When K3GdF6 (P21/c, monoclinic) is calculated with revPBE (remark: the highest of several in any direction), the Γ-point LO phonon wavenumber is 395 cm^-1.
When scheelite-type SrMoO4 (I41/a) is calculated with PBEsol (remark: the highest of several in any direction), the Γ-point LO phonon wavenumber is 903 cm^-1.
We ran PBE on Mg3Al2Si3O12 (Ia-3d) (remark: the highest of several) and found that its Γ-point LO phonon wavenumber is 1007 cm^-1.
When Al2W3O12 (Pbcn, orthorhombic) is calculated with r2SCAN+D4 (remark: the highest of several in any direction), the Γ-point LO phonon wavenumber is 1065 cm^-1.
When rock-salt LaS is calculated with BLYP (remark: the same as its TO mode, since it is a metal in this method), the Γ-point LO phonon wavenumber is 232 cm^-1.
When zircon-type YVO4 is calculated with r2SCAN (remark: the highest of several in any direction), the Γ-point LO phonon wavenumber is 968 cm^-1.
When rock-salt NbC is calculated with OFR2 (remark: the same as its TO mode, since it is a metal in this method), the Γ-point LO phonon wavenumber is 521 cm^-1.
When trigonal Li2ZrF6 is calculated with PBEsol (remark: the highest of several in any direction), the Γ-point LO phonon wavenumber is 620 cm^-1.